## monoclinic SnCSi<sub>6</sub> (space group Pm)
DFT (PBE) results
remark: doubtful: it includes the strain energy of another functional's geometry
E<sub>mix</sub> (ref. SnSi<sub>3</sub> and CSi<sub>3</sub>, both P3m1): 22.30 meV per atom